Simulation summary

r2SCAN+D3(BJ) run on ZrSe5 (Cmcm, No. 63), -2.4% uniaxial strain along [001], other dimensions held finished: nearest-neighbor distance averaged over all atoms = 2.542 Å, minimum distance from Zr to its nearest neighbors = 2.726 Å, maximum first-shell Zr–neighbour separation r_max = 2.745 Å
r²SCAN run on ordered Sn0.125Ge0.125Si0.75 (Pm, No. 6), +1.5% shear strain between [100] and [001] finished: nearest-neighbor distance averaged over all atoms = 2.385 Å, minimum distance from Ge to its nearest neighbors = 2.417 Å, maximum first-shell Ge–neighbour separation r_max = 2.613 Å
r²SCAN run on SnGeN2 (I-42d), on the lattice of ZnGeN2 finished: nearest-neighbor distance averaged over all atoms = 1.864 Å
r²SCAN run on CsMg4P3 (P4/mmm, No. 123), on the lattice of CsMg4As3 finished: nearest-neighbor distance averaged over all atoms = 2.764 Å, average distance from the P site to the atoms in its nearest-neighbour shell = 2.656 Å
r²SCAN run on ordered Cd0.25Zn0.75Te (Pm, No. 6), on the lattice of MgZn3Te4 finished: nearest-neighbor distance averaged over all atoms = 2.659 Å, average Cd-site bond length (4 nearest neighbors) = 2.793 Å
HSE06+D3 run on AgAuN4Te2 (P-1, No. 2), +1.5% uniaxial strain along [010], other dimensions held finished: nearest-neighbor distance averaged over all atoms = 1.848 Å, minimum distance from Te to its nearest neighbors = 2.565 Å, maximum first-shell Te–neighbour separation r_max = 2.682 Å
r²SCAN run on RuAgZnSn (F-43m, No. 216), on the lattice of RuRhZnSn finished: nearest-neighbor distance averaged over all atoms = 2.683 Å, average Ag-site bond length (8 nearest neighbors) = 2.683 Å
r²SCAN run on Cd5OSe4 (I-4m2, No. 119), on the lattice of Cd5OS4 finished: nearest-neighbor distance averaged over all atoms = 2.444 Å, average Se-site bond length (4 nearest neighbors) = 2.560 Å